compound; system; functional; B-O bond length in the transition state (breaking bond) [Å]; imaginary frequency of the transition state (magnitude, rigid slab) [cm⁻¹]; net adsorbate charge at the transition state from Bader analysis [e]; ZPE difference between transition state and initial state [eV]
the reaction BHOCH(CH2N(CH3)2)(CH3)* → dmap* + BH* on Ni(111); dmap: 1-dimethylamino-2-propoxide; rev-vdW-DF2; 2.01; 325; -0.31; -0.02